Relaxed structures from a DFT study of Al on Ge's site next to P on Ge's site in GeO2 (P3121)

They can include metastable forms and reference structures, such as a clean host or a free molecule. Learned potentials proposed many of the starting structures, and made any amorphous part.

A periodic cell (AlGe40O84P, charge +1, net moment 1 μB), relaxed in HSE06:
126
Lattice="-2.533 4.3873 -11.3955 12.6649 -4.3873 0 -10.1319 -8.7745 0" pbc="T T T"
Ge 1.352 -6.405 -11.376
Ge -1.138 -2 -11.387
Ge 1.384 2.376 -11.385
O -6.849 -0.469 -10.853
O -1.737 -0.454 -10.865
O 3.283 -0.496 -10.927
O -9.348 -4.857 -10.844
O -4.33 -4.899 -10.847
O 0.71 -4.892 -10.814
O 8.361 -0.458 -10.847
O 3.805 -3.1 -10.055
O -3.765 1.304 -10.058
O -3.82 -7.495 -10.036
O 1.276 -7.498 -10.021
O -6.312 -3.088 -10.029
O -1.266 -3.085 -10.027
O 1.34 1.296 -10.027
Ge -10.354 -4.406 -9.495
Ge -0.247 -4.373 -9.457
Ge 4.821 -4.39 -9.495
Ge -5.206 -4.294 -9.499
Ge -2.733 0.018 -9.517
Ge 2.38 -0.01 -9.512
Ge 7.344 -0.024 -9.507
O 3.801 -5.692 -8.96
O -3.756 -1.29 -8.982
O 6.336 -1.323 -8.964
O -1.24 3.069 -8.958
O 1.318 -1.27 -8.945
O -6.22 -5.639 -8.777
O -1.33 -5.605 -8.841
O 3.472 0.475 -8.272
O -1.847 -8.289 -8.123
O -9.369 -3.931 -8.137
O -4.257 -3.884 -8.119
O 0.768 -3.902 -8.126
O 5.813 -3.937 -8.135
O -1.768 0.456 -8.136
Ge -1.224 -6.778 -7.573
Ge 3.887 -6.776 -7.599
Ge 1.394 -2.366 -7.599
Ge 6.433 -2.405 -7.6
Ge -3.638 -2.328 -7.596
Ge -1.141 1.986 -7.595
Al -6.174 -6.91 -7.424
O -7.135 -2.624 -7.07
O 3.026 -2.624 -7.058
O 8.073 -2.638 -7.075
O 0.366 -7.014 -6.96
O -2.023 -2.605 -7.039
O 0.478 1.745 -7.035
O -4.544 -6.98 -6.764
O 2.966 -6.155 -6.256
O -7.145 -6.132 -6.256
O 10.609 -1.766 -6.252
O -4.575 -1.74 -6.257
O -2.245 -6.228 -6.189
O 5.556 -1.764 -6.236
O 0.51 -1.738 -6.231
Ge -8.757 -6.362 -5.694
Ge 1.352 -6.381 -5.662
Ge 6.459 -6.41 -5.727
Ge -1.121 -1.966 -5.685
Ge 3.917 -2.004 -5.699
Ge 8.982 -2.029 -5.722
P -3.668 -6.456 -5.648
O -1.75 -9.255 -5.179
O 3.252 -9.231 -5.157
O 3.325 -0.454 -5.163
O -1.753 -0.439 -5.152
O -4.172 -5.104 -5.112
O 5.847 -4.906 -5.125
O 0.745 -4.839 -5.146
O -3.658 -7.432 -4.454
O -6.219 -3.219 -4.457
O 3.824 -3.105 -4.353
O 8.87 -3.096 -4.35
O -8.831 -7.458 -4.331
O 1.267 -7.464 -4.304
O -1.244 -3.064 -4.336
Ge -2.694 -8.796 -3.808
Ge 2.285 -8.777 -3.785
Ge -5.233 -4.465 -3.8
Ge 4.841 -4.399 -3.797
Ge 9.903 -4.383 -3.8
Ge -0.217 -4.349 -3.777
Ge 2.312 0.006 -3.813
O -6.263 -5.739 -3.264
O 8.886 -5.693 -3.276
O 1.299 -1.3 -3.276
O 1.253 -10.064 -3.233
O 3.821 -5.692 -3.247
O -1.249 -5.645 -3.241
O 6.33 -1.223 -3.246
O -1.76 -8.267 -2.456
O -4.2 -3.959 -2.509
O 5.84 -3.888 -2.465
O -6.834 -8.33 -2.439
O 3.295 -8.327 -2.439
O 0.776 -3.902 -2.423
O 10.871 -3.919 -2.428
Ge 1.368 -11.166 -1.89
Ge -6.244 -6.802 -1.874
Ge 3.914 -6.796 -1.9
Ge -1.14 -6.738 -1.893
Ge -3.66 -2.4 -1.927
Ge 1.392 -2.363 -1.897
Ge 6.428 -2.357 -1.908
O 5.56 -7.053 -1.4
O -2.029 -2.615 -1.373
O 3.023 -2.619 -1.354
O 8.075 -2.594 -1.394
O 2.998 -11.413 -1.346
O -4.6 -7.029 -1.345
O 0.482 -7.006 -1.344
O 8.085 -6.205 -0.57
O 0.475 -10.559 -0.513
O -4.573 -10.528 -0.525
O -2.058 -6.166 -0.526
O 3.033 -6.183 -0.528
O -7.151 -6.145 -0.543
O 0.489 -1.721 -0.55
Ge -1.162 -10.815 -0.013
Ge -3.701 -6.378 -0.005
Ge 6.443 -6.419 -0.035
Ge -1.142 -1.984 -0.011

A periodic cell (AlGe40O84P), relaxed in HSE06:
126
Lattice="-2.533 4.3873 -11.3955 12.6649 -4.3873 0 -10.1319 -8.7745 0" pbc="T T T"
Ge -6.239 -2.045 -11.384
Ge 3.94 -1.978 -11.356
O -9.366 -4.827 -10.858
O 0.791 -4.828 -10.874
O -1.805 -0.49 -10.869
O 8.357 -0.487 -10.894
O -4.338 -4.915 -10.813
O -6.814 -0.507 -10.82
O 3.401 -0.431 -10.744
O -3.795 1.287 -10.053
O 1.308 1.343 -10.055
O -3.756 -7.5 -10.034
O 1.295 -7.455 -10.034
O -6.361 -3.168 -10.037
O -1.251 -3.097 -10.043
O 3.838 -3.097 -10.026
Ge -10.36 -4.371 -9.497
Ge -5.272 -4.384 -9.461
Ge -0.209 -4.386 -9.514
Ge 4.854 -4.399 -9.481
Ge -2.787 -0.019 -9.51
Ge 7.408 -0.027 -9.508
Ge 2.338 0.085 -9.482
O -1.193 -5.709 -8.999
O -1.252 3.099 -8.975
O 3.82 -5.685 -8.939
O -3.806 -1.305 -8.939
O 6.365 -1.305 -8.95
O -6.294 -5.695 -8.791
O 1.352 -1.173 -8.846
O -1.705 -8.337 -8.188
O 0.796 -3.874 -8.182
O -1.783 0.462 -8.168
O -9.358 -3.927 -8.14
O -4.298 -3.913 -8.117
O 5.848 -3.932 -8.13
O 3.332 0.743 -8.14
Ge -1.182 -6.772 -7.602
Ge 3.904 -6.775 -7.582
P -6.253 -6.69 -7.603
Ge -3.698 -2.373 -7.563
Ge 1.4 -2.37 -7.573
Ge 6.469 -2.398 -7.596
Ge -1.197 2.002 -7.625
O 0.462 -7.023 -7.057
O 3.037 -2.619 -7.051
O 8.098 -2.64 -7.05
O 0.445 1.74 -7.091
O -4.874 -6.876 -7.05
O -7.129 -2.629 -7.03
O -2.057 -2.602 -7.049
O -7.176 -6.159 -6.482
O -2.178 -6.165 -6.37
O 2.994 -6.15 -6.238
O 0.485 -1.778 -6.218
O 5.567 -1.764 -6.246
O 10.612 -1.768 -6.245
O -4.607 -1.743 -6.222
Ge -8.789 -6.397 -5.759
Ge 1.356 -6.404 -5.707
Ge 6.426 -6.38 -5.667
Al -3.761 -6.342 -5.714
Ge -1.154 -2.008 -5.683
Ge 3.943 -2.01 -5.69
Ge 8.976 -1.994 -5.684
O 3.359 -9.238 -5.182
O 0.741 -4.876 -5.153
O -4.366 -4.819 -5.157
O 5.817 -4.833 -5.15
O 3.311 -0.471 -5.186
O -1.759 -9.244 -5.148
O -1.749 -0.468 -5.142
O -8.77 -7.461 -4.399
O -3.842 -7.508 -4.432
O 1.313 -7.501 -4.351
O -1.25 -3.094 -4.328
O 3.823 -3.079 -4.324
O 8.895 -3.097 -4.337
O -6.352 -3.044 -4.288
Ge 2.36 -8.774 -3.812
Ge -2.824 -8.738 -3.849
Ge -5.299 -4.363 -3.812
Ge -0.236 -4.4 -3.792
Ge 4.845 -4.377 -3.778
Ge 9.915 -4.389 -3.792
Ge 2.346 -0.001 -3.818
O 1.354 -10.087 -3.283
O -6.353 -5.649 -3.255
O 1.291 -1.268 -3.268
O 6.347 -1.315 -3.281
O -1.268 -5.672 -3.223
O 3.809 -5.662 -3.237
O 8.888 -5.679 -3.246
O -6.822 -8.298 -2.454
O -1.821 -8.315 -2.467
O 3.347 -8.299 -2.457
O 0.788 -3.916 -2.466
O -4.359 -3.907 -2.405
O 5.82 -3.913 -2.411
O 10.909 -3.915 -2.44
Ge 1.389 -11.154 -1.905
Ge -6.222 -6.751 -1.922
Ge -1.189 -6.806 -1.903
Ge 3.912 -6.755 -1.886
Ge -3.7 -2.391 -1.896
Ge 1.377 -2.377 -1.924
Ge 6.451 -2.369 -1.911
O -4.597 -7.018 -1.36
O 0.452 -7.047 -1.367
O -2.061 -2.654 -1.374
O 3.013 -2.603 -1.373
O 3.015 -11.4 -1.347
O 5.537 -6.943 -1.307
O 8.073 -2.644 -1.349
O 0.466 -10.509 -0.571
O 0.475 -1.776 -0.561
O -4.575 -10.518 -0.54
O -7.109 -6.152 -0.543
O -2.061 -6.222 -0.504
O 2.984 -6.152 -0.54
O 8.096 -6.131 -0.524
Ge -1.148 -10.808 0
Ge 3.922 -10.761 -0.002
Ge 1.345 -6.409 -0.016
Ge -1.16 -2.022 -0.026
Ge 3.911 -1.959 -0.032

A periodic cell (AlGe40O84P, charge +1, net moment 1 μB), relaxed in DD-r2SCAN (33.9% exact exchange):
126
Lattice="-2.4979 4.3265 -11.2657 12.4895 -4.3265 0 -9.9916 -8.653 0" pbc="T T T"
Ge -1.109 -1.952 -11.255
Ge 1.376 2.357 -11.251
Ge 1.343 -6.301 -11.243
O 3.233 -0.467 -10.803
O -9.224 -4.772 -10.727
O -4.253 -4.804 -10.737
O 0.694 -4.806 -10.695
O -6.765 -0.44 -10.739
O -1.716 -0.425 -10.745
O 8.232 -0.431 -10.731
O -3.781 -7.368 -9.912
O 1.248 -7.38 -9.898
O -6.225 -3.023 -9.915
O -1.257 -3.024 -9.905
O 3.74 -3.038 -9.935
O -3.722 1.307 -9.935
O 1.321 1.299 -9.896
Ge -10.225 -4.346 -9.386
Ge 4.736 -4.326 -9.387
Ge -5.121 -4.212 -9.402
Ge -2.708 0.024 -9.407
Ge 2.331 -0.014 -9.394
Ge 7.222 -0.02 -9.398
Ge -0.259 -4.311 -9.347
O 3.739 -5.627 -8.865
O -3.71 -1.285 -8.887
O 1.283 -1.276 -8.857
O 6.235 -1.318 -8.87
O -1.227 3.008 -8.861
O -6.134 -5.575 -8.713
O -1.322 -5.543 -8.748
O 3.402 0.429 -8.143
O -1.833 -8.188 -8.023
O -9.242 -3.892 -8.039
O 0.747 -3.866 -8.021
O 5.724 -3.896 -8.037
O -4.202 -3.839 -8.015
O -1.752 0.434 -8.032
Ge -1.201 -6.695 -7.483
Ge 3.843 -6.694 -7.511
Ge 6.351 -2.383 -7.514
Ge -3.572 -2.301 -7.506
Ge 1.383 -2.347 -7.513
Ge -1.112 1.944 -7.503
Al -6.089 -6.846 -7.319
O -7.013 -2.584 -7
O -1.969 -2.566 -6.963
O 3.003 -2.59 -6.984
O 7.979 -2.6 -7.001
O 0.495 1.719 -6.954
O 0.381 -6.91 -6.889
O -4.456 -6.885 -6.704
O 2.947 -6.069 -6.176
O -7.023 -6.029 -6.169
O -4.489 -1.709 -6.177
O 0.527 -1.708 -6.152
O 5.498 -1.735 -6.158
O 10.482 -1.738 -6.173
O -2.191 -6.135 -6.106
Ge 6.379 -6.302 -5.663
Ge 8.867 -1.984 -5.657
P -3.609 -6.353 -5.584
Ge -8.619 -6.256 -5.624
Ge 1.344 -6.275 -5.595
Ge 3.87 -1.957 -5.635
Ge -1.091 -1.918 -5.617
O -1.733 -9.106 -5.128
O 3.198 -9.084 -5.104
O -4.127 -5.013 -5.066
O 0.729 -4.751 -5.091
O 5.755 -4.816 -5.078
O -1.738 -0.411 -5.101
O 3.273 -0.424 -5.109
O -3.617 -7.313 -4.392
O -6.139 -3.15 -4.395
O -8.723 -7.336 -4.27
O -1.232 -2.998 -4.276
O 3.763 -3.038 -4.294
O 8.736 -3.034 -4.293
O 1.239 -7.342 -4.245
Ge -2.669 -8.67 -3.764
Ge -5.177 -4.402 -3.759
Ge 4.758 -4.333 -3.754
Ge 9.75 -4.319 -3.757
Ge 2.263 0.01 -3.768
Ge 2.238 -8.653 -3.741
Ge -0.227 -4.283 -3.731
O 1.226 -9.938 -3.2
O -6.188 -5.673 -3.23
O -1.24 -5.579 -3.213
O 3.76 -5.626 -3.218
O 8.753 -5.627 -3.245
O 1.275 -1.298 -3.244
O 6.235 -1.218 -3.211
O -4.152 -3.918 -2.473
O -6.748 -8.231 -2.402
O -1.738 -8.165 -2.421
O 3.24 -8.225 -2.402
O 0.759 -3.862 -2.384
O 10.716 -3.882 -2.395
O 5.751 -3.848 -2.429
Ge 1.365 -11.027 -1.869
Ge -1.111 -6.654 -1.873
Ge 3.869 -6.713 -1.878
Ge -3.602 -2.378 -1.905
Ge 1.383 -2.341 -1.872
Ge 6.35 -2.336 -1.884
Ge -6.15 -6.72 -1.85
O 5.504 -6.95 -1.391
O -1.983 -2.578 -1.362
O 7.985 -2.556 -1.384
O 2.983 -11.256 -1.337
O -4.516 -6.929 -1.34
O 0.499 -6.903 -1.334
O 3.002 -2.586 -1.339
O 7.992 -6.112 -0.556
O -4.486 -10.382 -0.505
O 0.498 -10.418 -0.498
O -7.029 -6.06 -0.523
O -2.009 -6.072 -0.516
O 3.014 -6.092 -0.514
O 0.501 -1.691 -0.536
Ge -1.129 -10.65 -0.014
Ge -3.64 -6.267 -0.012
Ge 6.363 -6.31 -0.033
Ge -1.119 -1.938 -0.011

A periodic cell (AlGe40O84P), relaxed in DD-r2SCAN (33.9% exact exchange):
126
Lattice="-2.4979 4.3265 -11.2657 12.4895 -4.3265 0 -9.9916 -8.653 0" pbc="T T T"
Ge -6.147 -2.002 -11.254
Ge 3.891 -1.936 -11.225
O 0.765 -4.744 -10.757
O -1.796 -0.467 -10.752
O 8.234 -0.461 -10.773
O -4.284 -4.829 -10.697
O -9.25 -4.741 -10.743
O -6.73 -0.481 -10.703
O 3.342 -0.407 -10.63
O -3.72 -7.383 -9.915
O 1.267 -7.332 -9.913
O -6.284 -3.108 -9.916
O -1.248 -3.038 -9.919
O 3.773 -3.038 -9.902
O -3.758 1.286 -9.93
O 1.28 1.346 -9.933
Ge -10.235 -4.308 -9.389
Ge -5.215 -4.322 -9.352
Ge -0.226 -4.326 -9.403
Ge 4.769 -4.338 -9.371
Ge -2.77 -0.018 -9.4
Ge 7.284 -0.027 -9.4
Ge 2.289 0.087 -9.371
O -1.194 -5.645 -8.9
O 6.263 -1.306 -8.856
O -1.25 3.045 -8.879
O 3.757 -5.625 -8.844
O -3.769 -1.302 -8.84
O 1.325 -1.175 -8.755
O -6.216 -5.629 -8.698
O -1.704 -8.236 -8.081
O 0.773 -3.838 -8.079
O -1.771 0.441 -8.068
O -9.236 -3.892 -8.041
O -4.247 -3.874 -8.017
O 5.757 -3.895 -8.027
O 3.274 0.716 -8.035
Ge -1.162 -6.692 -7.512
Ge 3.858 -6.697 -7.495
P -6.159 -6.609 -7.514
Ge -3.641 -2.354 -7.472
Ge 1.387 -2.351 -7.486
Ge 6.385 -2.379 -7.508
Ge -1.176 1.962 -7.538
O 0.473 -6.927 -6.987
O -4.781 -6.789 -6.986
O -7.013 -2.596 -6.952
O -2.011 -2.566 -6.973
O 3.013 -2.582 -6.977
O 8.004 -2.602 -6.975
O 0.455 1.718 -7.021
O -7.057 -6.076 -6.39
O -2.121 -6.075 -6.273
O 2.969 -6.065 -6.16
O 5.508 -1.737 -6.165
O 10.482 -1.739 -6.166
O 0.497 -1.751 -6.139
O -4.527 -1.714 -6.141
Ge -8.662 -6.295 -5.694
Ge 1.342 -6.302 -5.642
Ge 6.343 -6.275 -5.599
Al -3.705 -6.235 -5.647
Ge -1.131 -1.964 -5.616
Ge 3.895 -1.967 -5.623
Ge 8.857 -1.949 -5.618
O -1.751 -9.096 -5.097
O 3.301 -9.093 -5.128
O 0.719 -4.791 -5.104
O -4.324 -4.723 -5.115
O 5.724 -4.747 -5.096
O -1.736 -0.442 -5.09
O 3.254 -0.446 -5.133
O -3.812 -7.38 -4.363
O 1.282 -7.381 -4.294
O -8.669 -7.345 -4.342
O -1.243 -3.033 -4.27
O 3.755 -3.018 -4.266
O 8.759 -3.035 -4.279
O 6.21 -7.307 -4.227
Ge 2.309 -8.652 -3.768
Ge -2.807 -8.613 -3.804
Ge -5.247 -4.299 -3.767
Ge 2.292 -0.001 -3.774
Ge -0.252 -4.34 -3.75
Ge 4.758 -4.315 -3.732
Ge 9.759 -4.327 -3.748
O 1.321 -9.962 -3.251
O 6.244 -1.31 -3.252
O -6.278 -5.587 -3.23
O -1.261 -5.611 -3.193
O 3.742 -5.597 -3.204
O 8.752 -5.615 -3.215
O 1.26 -1.268 -3.237
O -6.739 -8.198 -2.419
O -1.81 -8.217 -2.431
O 3.288 -8.2 -2.421
O -4.306 -3.872 -2.373
O 0.767 -3.881 -2.43
O 5.729 -3.872 -2.375
O 10.747 -3.878 -2.404
Ge 1.377 -11.014 -1.883
Ge -6.13 -6.67 -1.902
Ge -1.167 -6.726 -1.881
Ge 3.863 -6.675 -1.862
Ge -3.643 -2.372 -1.874
Ge 1.364 -2.36 -1.902
Ge 6.368 -2.346 -1.889
O 0.462 -6.953 -1.357
O -4.518 -6.92 -1.352
O -2.015 -2.617 -1.364
O 2.989 -2.568 -1.365
O 2.993 -11.242 -1.341
O 5.476 -6.848 -1.297
O 7.979 -2.605 -1.342
O 0.479 -10.365 -0.556
O -4.495 -10.367 -0.527
O -6.993 -6.06 -0.534
O -2.016 -6.133 -0.492
O 2.957 -6.064 -0.523
O 8.001 -6.048 -0.51
O 0.486 -1.752 -0.547
Ge -1.125 -10.644 0
Ge 3.875 -10.595 -0.004
Ge 1.33 -6.307 -0.014
Ge -1.138 -1.979 -0.024
Ge 3.862 -1.915 -0.033

A periodic cell (AlGe40O84P, charge +1, net moment 1 μB), relaxed in r2SCAN:
126
Lattice="-2.4937 4.3191 -11.3492 12.4683 -4.3191 0 -9.9746 -8.6383 0" pbc="T T T"
Ge -3.629 -6.276 -11.346
Ge 1.346 -6.276 -11.334
Ge -6.11 -1.952 -11.341
Ge -1.102 -1.942 -11.338
Ge 1.377 2.373 -11.336
O -1.72 -0.387 -10.853
O 3.242 -0.423 -10.884
O -9.211 -4.714 -10.826
O -4.259 -4.734 -10.829
O 0.701 -4.745 -10.81
O -6.748 -0.411 -10.847
O 8.231 -0.39 -10.837
O -3.798 -7.334 -9.958
O 3.707 -3.018 -9.98
O -3.755 1.321 -9.984
O 1.262 1.31 -9.956
O 1.207 -7.336 -9.95
O -6.257 -3.003 -9.945
O -1.276 -2.991 -9.947
Ge -10.223 -4.327 -9.454
Ge 4.73 -4.328 -9.46
Ge -2.722 0.014 -9.478
Ge 2.297 -0.009 -9.468
Ge 7.208 -0.019 -9.475
Ge -5.203 -4.286 -9.435
Ge -0.261 -4.304 -9.42
O 3.698 -5.637 -8.952
O -3.753 -1.298 -8.969
O 6.194 -1.334 -8.963
O -1.271 2.992 -8.958
O 1.237 -1.283 -8.927
O -6.185 -5.603 -8.8
O -1.346 -5.557 -8.845
O 3.381 0.409 -8.173
O -1.821 -8.223 -8.059
O -9.251 -3.919 -8.057
O -4.196 -3.895 -8.064
O 0.762 -3.907 -8.062
O 5.726 -3.934 -8.075
O -1.742 0.391 -8.079
Ge 3.84 -6.688 -7.563
Ge 1.383 -2.358 -7.558
Ge 6.356 -2.389 -7.577
Ge -3.573 -2.336 -7.579
Ge -1.117 1.935 -7.575
Al -6.055 -6.75 -7.468
Ge -1.189 -6.697 -7.545
O -6.975 -2.61 -7.062
O -1.935 -2.59 -7.05
O 3.037 -2.592 -7.062
O 8.012 -2.615 -7.083
O 0.42 -6.929 -6.966
O 0.526 1.702 -7.047
O -4.442 -6.881 -6.765
O 0.533 -10.359 -6.194
O -6.987 -6.018 -6.192
O 2.978 -6.022 -6.194
O -4.441 -1.717 -6.195
O 0.551 -1.695 -6.167
O 5.535 -1.716 -6.184
O -2.159 -6.11 -6.136
Ge 6.378 -6.288 -5.701
Ge -8.635 -6.237 -5.669
Ge 8.861 -1.973 -5.699
Ge -1.101 -1.917 -5.665
Ge 3.882 -1.948 -5.676
P -3.602 -6.331 -5.63
Ge 1.346 -6.251 -5.64
O -1.716 -9.048 -5.189
O 3.193 -9.022 -5.161
O 0.712 -4.702 -5.164
O -1.736 -0.374 -5.162
O 3.277 -0.388 -5.168
O -4.121 -4.964 -5.131
O 5.762 -4.764 -5.14
O -3.635 -7.278 -4.407
O -6.178 -3.128 -4.39
O -8.725 -7.308 -4.286
O 1.206 -7.301 -4.251
O -1.281 -2.981 -4.286
O 3.727 -3.018 -4.304
O 8.685 -3.009 -4.303
Ge -2.667 -8.656 -3.794
Ge 2.223 -8.629 -3.758
Ge -5.175 -4.391 -3.781
Ge -0.244 -4.278 -3.761
Ge 4.753 -4.326 -3.782
Ge 9.723 -4.312 -3.784
Ge 2.263 0 -3.792
O -6.199 -5.695 -3.284
O -1.27 -5.596 -3.259
O 3.73 -5.639 -3.269
O 8.698 -5.633 -3.288
O 1.234 -1.311 -3.29
O 6.192 -1.235 -3.265
O 1.193 -9.939 -3.249
O -4.143 -3.95 -2.458
O -6.733 -8.258 -2.391
O -1.73 -8.197 -2.411
O 3.246 -8.247 -2.393
O 0.764 -3.898 -2.39
O 5.748 -3.881 -2.416
O 10.699 -3.912 -2.39
Ge 1.354 -11.009 -1.875
Ge -6.12 -6.72 -1.858
Ge -1.102 -6.655 -1.88
Ge 3.873 -6.702 -1.888
Ge -3.588 -2.379 -1.915
Ge 1.386 -2.349 -1.888
Ge 6.349 -2.335 -1.896
O 3.005 -11.252 -1.373
O -4.463 -6.945 -1.369
O 0.539 -6.921 -1.369
O 5.535 -6.945 -1.416
O -1.939 -2.595 -1.4
O 3.033 -2.595 -1.377
O 8.006 -2.568 -1.406
O 0.521 -10.365 -0.475
O -4.45 -10.335 -0.492
O 3.046 -6.05 -0.493
O 8.024 -6.074 -0.526
O -6.981 -6.023 -0.511
O -1.966 -6.034 -0.495
O 0.539 -1.674 -0.515
Ge 6.369 -6.291 -0.022
Ge -1.109 -1.931 -0.01

A periodic cell (AlGe40O84P), relaxed in r2SCAN:
126
Lattice="-2.4937 4.3191 -11.3492 12.4683 -4.3191 0 -9.9746 -8.6383 0" pbc="T T T"
Ge -6.131 -1.989 -11.337
Ge 3.885 -1.929 -11.31
O -9.237 -4.692 -10.85
O 0.764 -4.697 -10.86
O -1.789 -0.42 -10.856
O 8.224 -0.415 -10.868
O -4.271 -4.775 -10.807
O -6.714 -0.438 -10.804
O 3.334 -0.366 -10.738
O -3.75 -7.346 -9.96
O 1.228 -7.302 -9.966
O -6.306 -3.085 -9.966
O -1.273 -3.006 -9.964
O 3.724 -3.018 -9.954
O -3.79 1.305 -9.978
O 1.24 1.366 -9.979
Ge -10.229 -4.303 -9.46
Ge -0.235 -4.319 -9.472
Ge -2.777 -0.019 -9.472
Ge 7.259 -0.023 -9.464
Ge -5.207 -4.313 -9.422
Ge 4.75 -4.33 -9.44
Ge 2.269 0.083 -9.444
O -1.23 -5.653 -8.991
O -1.288 3.019 -8.97
O 3.717 -5.637 -8.935
O -3.799 -1.324 -8.934
O 6.212 -1.32 -8.944
O 1.274 -1.197 -8.854
O -6.227 -5.644 -8.782
O -1.713 -8.256 -8.105
O -9.218 -3.929 -8.08
O -4.23 -3.91 -8.051
O 0.777 -3.879 -8.111
O 5.744 -3.926 -8.06
O -1.772 0.397 -8.102
O 3.268 0.672 -8.068
Ge -1.155 -6.682 -7.563
Ge 3.859 -6.698 -7.552
P -6.14 -6.613 -7.569
Ge 6.378 -2.381 -7.562
Ge -1.175 1.948 -7.594
Ge -3.627 -2.356 -7.529
Ge 1.388 -2.357 -7.544
O 0.51 -6.935 -7.067
O -4.741 -6.792 -7.053
O -1.97 -2.582 -7.051
O 3.046 -2.581 -7.062
O 0.482 1.684 -7.096
O -6.963 -2.615 -7.03
O 8.023 -2.616 -7.049
O -7.016 -6.056 -6.417
O -2.083 -6.036 -6.292
O 0.523 -10.354 -6.187
O 3.003 -6.036 -6.182
O -4.483 -1.683 -6.166
O 0.532 -1.728 -6.16
O 5.534 -1.706 -6.186
Ge -8.651 -6.283 -5.735
Ge 1.347 -6.282 -5.688
Al -3.69 -6.213 -5.688
Ge -1.122 -1.954 -5.657
Ge 3.893 -1.95 -5.665
Ge 8.846 -1.936 -5.657
Ge 6.339 -6.256 -5.642
O -1.74 -9.038 -5.153
O 3.297 -9.04 -5.191
O -4.313 -4.681 -5.171
O 0.722 -4.741 -5.168
O 5.716 -4.698 -5.16
O -1.732 -0.402 -5.151
O 3.247 -0.401 -5.193
O -3.831 -7.347 -4.376
O -8.699 -7.315 -4.343
O 1.242 -7.349 -4.304
O -1.277 -3.012 -4.278
O 3.709 -2.996 -4.281
O 8.707 -3.013 -4.285
O 6.167 -7.274 -4.236
Ge -2.81 -8.595 -3.827
Ge 2.293 -8.638 -3.798
Ge -5.245 -4.29 -3.797
Ge -0.26 -4.336 -3.78
Ge 4.74 -4.306 -3.763
Ge 9.733 -4.322 -3.775
Ge 2.275 -0.002 -3.799
O 1.279 -9.964 -3.301
O -6.3 -5.597 -3.282
O 3.697 -5.605 -3.254
O 8.699 -5.626 -3.262
O 1.218 -1.286 -3.282
O 6.198 -1.325 -3.296
O -1.294 -5.627 -3.248
O -6.728 -8.224 -2.412
O -1.802 -8.246 -2.42
O 3.28 -8.226 -2.415
O -4.298 -3.907 -2.365
O 0.764 -3.918 -2.422
O 5.718 -3.904 -2.37
O 10.732 -3.914 -2.398
Ge 1.381 -11.005 -1.899
Ge -6.114 -6.665 -1.918
Ge -1.157 -6.724 -1.894
Ge 3.861 -6.67 -1.879
Ge -3.633 -2.377 -1.886
Ge 1.363 -2.367 -1.913
Ge 6.363 -2.351 -1.902
O 3.026 -11.243 -1.38
O 0.5 -6.958 -1.389
O -4.474 -6.93 -1.386
O -1.978 -2.63 -1.394
O 3.016 -2.59 -1.398
O 8.001 -2.625 -1.375
O 5.504 -6.864 -1.339
O -4.453 -10.333 -0.504
O 0.516 -10.327 -0.536
O -1.978 -6.097 -0.475
O -6.945 -6.025 -0.515
O 2.992 -6.028 -0.502
O 8.02 -6.019 -0.488
O 0.519 -1.727 -0.523
Ge -1.115 -10.617 0
Ge 3.875 -10.569 -0.006
Ge 1.338 -6.283 -0.013
Ge -1.132 -1.964 -0.019
Ge 3.858 -1.905 -0.034
